{"formula": "φ-Mn3Al10", "xc": "r2SCAN meta-GGA", "bulk modulus B [GPa]": 103}
{"formula": "Sr2Ni3GaGe4", "sg": "P-4m2", "xc": "r2SCAN meta-GGA", "real permittivity ε′ at 633 nm": -4.5, "dielectric loss factor ε″ at 633 nm wavelength": 15}
{"formula": "CaLaNiIr", "sg": "Amm2", "xc": "r2SCAN meta-GGA", "calculated bandgap [eV]": 0.00}
{"formula": "Ca2Ni3Ir", "sg": "R-3m", "xc": "r2SCAN meta-GGA", "saturation magnetisation μ_0M_s [T]": 0.037, "spin polarization at the Fermi level [%]": -24}
{"formula": "CuSb2F12", "sg": "P-1", "xc": "HSE06 hybrid DFT", "largest magnitude of the magnetisation integrated over one Cu-centred atomic sphere [μB]": 0.85}
{"formula": "Ca2AuZnSn2", "sg": "P-6m2", "xc": "r2SCAN meta-GGA", "magnitude of the Zn quadrupole coupling constant [MHz]": 21.3, "highest zero-field quadrupole resonance frequency of the Zn nuclei [MHz]": 6.39}
{"formula": "Ni4Ir3Zn", "sg": "C2/m", "xc": "r2SCAN meta-GGA", "calculated fundamental gap including spin–orbit effects [eV]": 0.00}
{"formula": "ordered Ba0.75Sr0.25Zn", "sg": "P4/mmm", "xc": "r2SCAN meta-GGA", "interband ε2 at 0.5 eV": 48, "interband ε2 at 0.75 eV": 33, "interband ε2 at 1 eV": 28, "interband ε2 at 1.25 eV": 16, "interband ε2 at 1.5 eV": 10, "interband ε2 at 2 eV": 12}
{"formula": "LaPtGa", "sg": "P-6m2", "xc": "r2SCAN meta-GGA", "ρλ product along the least favorable axis [×10⁻¹⁶ Ω m²]": 14.4}
{"formula": "Sr5Si4", "sg": "C2/m", "xc": "r2SCAN meta-GGA", "Si 3p orbital occupancy per atom": 3.8, "occupied Si 3p band centre relative to EF [eV]": -2.18}
{"formula": "Zr3PtP", "sg": "Cmcm", "xc": "r2SCAN meta-GGA", "modulus of rigidity [GPa]": 59.2, "modulus of elasticity in tension [GPa]": 155, "negative ratio of transverse to axial strain": 0.31, "mass per unit volume [g/cm3]": 8.20, "K [GPa]": 136, "A^U": 0.47}
{"formula": "GaBi2", "sg": "P6/mmm", "xc": "r²SCAN+rVV10", "Vzz at the Ga nucleus [×10²¹ V/m²]": -1.54, "electric field gradient asymmetry η at the gallium nucleus": 0.00, "magnitude of the Ga quadrupole coupling constant [MHz]": 6.37, "highest zero-field quadrupole resonance frequency of the Ga nuclei [MHz]": 3.19, "Vzz at the Bi nucleus [×10²¹ V/m²]": -8.49, "electric field gradient asymmetry η at the bismuth nucleus": 0.00}